First-principles data

zinc-blende indium monophosphide, oxygen at the phosphorus position (OP), growth conditions most conducive to defect formation | r2SCAN+rVV10 with HSE06 band edges | formation energy (charge +1, Fermi level at VBM): 0.85 eV | formation energy (charge 0, Fermi level at VBM): 1.84 eV | formation energy (charge -1, Fermi level at VBM): 3.17 eV | formation energy (charge -2, Fermi level at VBM): 5.46 eV